Computed values

HfO₂ (Pca2₁), Y dopant on a Hf site complexed with a Zr dopant on a Hf site, charge 0, spin 1/2, about C1 symmetry, nucleus: Hf with 7 O at 2.08 to 2.21 Å, 2.13 Å from the atom with the most spin by hybrid DFT (HSE06) (remark: the electron may be partly the host's own; the isotropic part lacks core polarization) => hafnium-177 hyperfine interaction tensor eigenvalue closest to zero -15.8 MHz, ¹⁷⁷Hf A-tensor eigenvalue of intermediate magnitude -16.1 MHz, hafnium-177 hyperfine interaction tensor eigenvalue farthest from zero -17.6 MHz